compound	symmetry	case	theory	remark	ΔE$_{overall}$ per atom removed [eV]
LiF bulk	Fm-3m	etch reaction LiF(s) + Htfac(g) → Li(tfac)(g) + HF(g) (tfac = trifluoroacetylacetonate)	HSE06-D3(BJ)//r2SCAN+rVV10	only r2SCAN+rVV10 has a lab check's verdict	2.20
(-111) HfF$_{4}$ surface	-	reaction Hf* + 4 F* + H(Me2amd)(g) → Hf vacancy + HfF3(Me2amd)(g) + HF(g) (Me2amd = N,N'-dimethylacetamidinate) at a top Hf atom (originally bonded to 6 F), surface unit cell of 1.78 nm²	rev-vdW-DF2//r2SCAN+rVV10	r2SCAN+rVV10 missed its lab check on which materials etch	2.59
α-PdCl$_{2}$(110) surface	-	reaction Pd* + 2 Cl* + C2H6(g) → Pd vacancy + PdCl(C2H5)(g) + HCl(g) at a top Pd atom (originally bonded to 4 Cl), surface unit cell of 1.55 nm²	rev-vdW-DF2//r2SCAN+rVV10	r2SCAN+rVV10 missed its lab check on which materials etch	4.51
CoCl$_{2}$ bulk	R-3m	etch reaction CoCl2(s) + 2 H2O(g) → Co(OH)2(g) + 2 HCl(g)	HSE06-D3(BJ)//r2SCAN+rVV10	only r2SCAN+rVV10 has a lab check's verdict	4.15
ZnF$_{2}$ bulk	P42/mnm	etch reaction ZnF2(s) + 2 Hacnac(g) → Zn(acnac)2(g) + 2 HF(g) (acnac = 4-iminopent-2-en-2-olate)	ωB97M-V//r2SCAN+rVV10	only r2SCAN+rVV10 has a lab check's verdict	1.76
GaF$_{3}$(01-12) (5-fold-coordinated site)	-	reaction Ga* + 3 F* + 3 H2(g) → Ga vacancy + GaH3(g) + 3 HF(g) at a top Ga atom (originally bonded to 5 F), surface unit cell of 2.01 nm²	RPBE//r2SCAN+rVV10	r2SCAN+rVV10 missed its lab check on which materials etch	3.93
β-ZrF$_{4}$(100) + 1 ZrF$_{4}$ unit	-	reaction Zr* + 4 F* + iPrOH(g) → ZrF3(OiPr)(g) + HF(g) at the added Zr atom (originally bonded to 6 F), surface unit cell of 1.54 nm²	rev-vdW-DF2//r2SCAN+rVV10	r2SCAN+rVV10 missed its lab check on which materials etch	1.66
bulk SnF4	I4/mmm	etch reaction SnF4(s) + 2 CH3CN(g) → SnF4(CH3CN)2(g)	ωB97M-V//r2SCAN+rVV10	only r2SCAN+rVV10 has a lab check's verdict	0.65